DFT results

We ran perturbation theory (r²SCAN) on Ag2CdGeS4 (Pna21, orthorhombic) and found that its ε_∞ (AMSET input) is 6.3.

When Na2SiSe3 (Cmc21) is calculated with perturbation theory (r²SCAN), the ε_∞ (AMSET input) is 4.1.

We ran perturbation theory (r²SCAN) on HgBeSe2 (I-42d) (temperature: 600, bands: hse06, carriers: holes, doping: 19) and found that its ε_∞ (AMSET input) is 7.9.

When K3Cd2SbO6 (C2/m) (temperature: 300, bands: hse06, carriers: electrons, doping: 19) is calculated with perturbation theory (r²SCAN), the ε_∞ (AMSET input) is 3.6.